Simulation summary

rev-vdW-DF2 gives the reaction Ru(C6H6)(chd)* → Ru(cyclo[CCHCHCHCHCH])(chd)* + H* on Ru(0001) precovered with 1.3 chd per nm² (1.59 nm² cell, chd: 1,3-cyclohexadiene) (remark: this method missed its lab check on clean surfaces' barriers; the search may have missed a lower arrangement of the layer; any barrier to entering the layer is left out) an E<sub>TS</sub> − E(gas-phase reactant) of -0.61 eV.